Calculated properties

Within LDA, Fe3Co2Ni7 (space group C2) (+2% biaxial strain in the (001) plane) is found to have a density of electronic states g(E) within roughly 0.4 eV on either side of the Fermi level of 1.009 states/eV per atom, a spin polarization around the Fermi energy of -43.86 % and a maximum spin magnetic moment on a single atom of 2.683 μ_B.
Y7In2Se3 (space group C2/m) ((001) biaxial strain, ε = +1.5%) was studied in r²SCAN (remark: doubtful: the average over energy may be far from the value at the Fermi level itself, and can even change the other way), where its density of electronic states g(E) within roughly 0.4 eV on either side of the Fermi level equals 0.759 states/eV per atom.
TaV2Ni6Zn3 (space group Cmmm) was studied in r²SCAN+rVV10, where its density of electronic states g(E) within roughly 0.4 eV on either side of the Fermi level equals 0.611 states/eV per atom.
Ta4Al2CN (space group P-31m) was studied in OFR2, where its density of electronic states g(E) within roughly 0.4 eV on either side of the Fermi level equals 0.356 states/eV per atom.
arsenic (space group Imma) was studied in rev-vdW-DF2, where its density of electronic states g(E) within roughly 0.4 eV on either side of the Fermi level equals 0.130 states/eV per atom.
EuNi4Sb2 (space group P4_2/mnm) was studied in HSE12s, where its density of electronic states g(E) within roughly 0.4 eV on either side of the Fermi level equals 0.297 states/eV per atom, its spin polarization around the Fermi energy equals 2.44 % and its maximum spin magnetic moment on a single atom equals 6.907 μ_B.
Within TM, Ga8N3As4Sb (space group P3m1) is found to have a density of electronic states g(E) within roughly 0.4 eV on either side of the Fermi level of 0.116 states/eV per atom.
NbWFe2Co8 (space group P-4m2) ((100) biaxial strain, ε = +0.75%) was studied in PBEsol, where its density of electronic states g(E) within roughly 0.4 eV on either side of the Fermi level equals 1.305 states/eV per atom, its spin polarization around the Fermi energy equals -50.37 %, its maximum spin magnetic moment on a single atom equals 2.633 μ_B, its E(ε) − E(0) equals 1.652 meV per atom and its average in-plane stress (tensile positive) equals 3.100 GPa.
Within r²SCAN+D3(BJ), C4N5Se3 (space group P-1) ((001) biaxial strain, ε = -2%) (remark: doubtful: the average over energy may be far from the value at the Fermi level itself, and can even change the other way) is found to have a density of electronic states g(E) within roughly 0.4 eV on either side of the Fermi level of 0.178 states/eV per atom.
Within OFR2, Nb2Co4AlGa (space group P4/mmm) (100% unlike-species pairs, P4/mmm ordering) is found to have a density of electronic states g(E) within roughly 0.4 eV on either side of the Fermi level of 0.289 states/eV per atom, a spin polarization around the Fermi energy of 86.32 % and a maximum spin magnetic moment on a single atom of 1.057 μ_B.
TaMnSe5 (space group P2_1/m) was studied in LDA (remark: not the ground state), where its density of electronic states g(E) within roughly 0.4 eV on either side of the Fermi level equals 0.403 states/eV per atom, its spin polarization around the Fermi energy equals 26.09 % and its maximum spin magnetic moment on a single atom equals 3.438 μ_B.
Nb2Mn3Au (space group P6_3/mmc) was studied in PBEsol, where its density of electronic states g(E) within roughly 0.4 eV on either side of the Fermi level equals 1.010 states/eV per atom, its modulus of rigidity (Hill average) equals 105.1 GPa, its modulus of elasticity (Hill average) equals 276.3 GPa, its C11 equals 400.7 GPa, its C12 equals 162.9 GPa and its C13 equals 177.5 GPa.
Within r²SCAN+rVV10, MoNbSeTe3 (space group P3m1) (using the MoVSeTe3 cell parameters) is found to have a density of electronic states g(E) within roughly 0.4 eV on either side of the Fermi level of 0.328 states/eV per atom, a spin polarization around the Fermi energy of -20.07 % and a maximum spin magnetic moment on a single atom of 0.594 μ_B.
Within r²SCAN-L, K2NiF4-type Sr2CrO4 (up-up-down magnetic order) is found to have a density of electronic states g(E) within roughly 0.4 eV on either side of the Fermi level of 0.452 states/eV per atom, a spin polarization around the Fermi energy of 23.28 % and a maximum spin magnetic moment on a single atom of 1.988 μ_B.
Ru4CoPtAl6 (space group P4/mmm) ((001) biaxial strain, ε = -1%) was studied in AM05, where its density of electronic states g(E) within roughly 0.4 eV on either side of the Fermi level equals 0.592 states/eV per atom.
W2V2S5Te3 (space group P3m1) (using the W2Mo2S5Te3 cell parameters) was studied in rev-vdW-DF2, where its density of electronic states g(E) within roughly 0.4 eV on either side of the Fermi level equals 0.363 states/eV per atom, its spin polarization around the Fermi energy equals -21.38 % and its maximum spin magnetic moment on a single atom equals 0.674 μ_B.
SrLa2Al2Ge4 (space group P-1) (C2/m ordered phase) was studied in PBEsol, where its density of electronic states g(E) within roughly 0.4 eV on either side of the Fermi level equals 0.422 states/eV per atom and its configurational energy (Cm ordering taken as zero) equals -15.14 meV per atom.
Within LDA, Ti5NbIr6 (space group Immm) is found to have a density of electronic states g(E) within roughly 0.4 eV on either side of the Fermi level of 0.628 states/eV per atom.
Within LDA, Ba3OsSb2O6 (space group P-3m1) is found to have a density of electronic states g(E) within roughly 0.4 eV on either side of the Fermi level of 0.388 states/eV per atom.
Within TM, RuRh2In3 (space group I4/mmm) (under biaxial strain of +2.25% in the (001) plane, other dimensions fixed) is found to have a density of electronic states g(E) within roughly 0.4 eV on either side of the Fermi level of 0.365 states/eV per atom.
CrFePt2 (space group Pmmn) was studied in PBEsol (remark: doubtful), where its density of electronic states g(E) within roughly 0.4 eV on either side of the Fermi level equals 0.871 states/eV per atom, its spin polarization around the Fermi energy equals -43.71 %, its maximum spin magnetic moment on a single atom equals 2.686 μ_B and its configurational energy (Pmm2 ordering taken as zero) equals -71.71 meV per atom.
Within BLYP, Ta3TiMn8W4 (space group Pm-3m) is found to have a density of electronic states g(E) within roughly 0.4 eV on either side of the Fermi level of 0.967 states/eV per atom.
Al3Sb2As (space group Cmcm) was studied in PBEsol, where its density of electronic states g(E) within roughly 0.4 eV on either side of the Fermi level equals 0.353 states/eV per atom.
Mo2Re2S7Se (space group P3m1) (at p = 1.5 GPa) was studied in r²SCAN+D3(BJ), where its density of electronic states g(E) within roughly 0.4 eV on either side of the Fermi level equals 0.478 states/eV per atom.